DFT results

crystal  case  functional  remark  electric quadrupole coupling constant C_Q of the O-17 nucleus [MHz]
amorphous In-Ga-Zn oxide (In:Ga:Zn = 1:1:4)  O atom (bonded to 1 In, 1 Ga and 1 Zn; 3.38 Å from the defect) at interstitial H (charge -1; as a hydroxyl; nearest metals Ga at 2.4 Å, Ga at 2.6 Å, Ga at 2.6 Å, Zn at 2.7 Å and Zn at 2.8 Å)  HSE06 on r2SCAN geometries  such values missed their lab check; a learned potential made the glass; it may ionize in a larger cell; metals trap two of the electrons, and in HSE06 such forms are almost never as stable as charge +1; includes a lasting rearrangement of the glass  5.63
amorphous In-Zn-O with In:Zn = 1:2  O atom (bonded to 2 In and 2 Zn; 3.93 Å from the defect) at an O vacancy holding one H (charge +1; as H on metal; the missing O was bonded to 1 In and 3 Zn; nearest metals Zn at 1.9 Å, Zn at 2.0 Å, In at 2.3 Å, Zn at 2.6 Å and Zn at 3.4 Å)  LAK on r2SCAN geometries  such values missed their lab check; a learned potential made the glass  2.29